Within HSEsol, RbLuHfO$_{4}$ (space group Pmmn) is found to have a net magnetic moment of 0.00 μB/atom.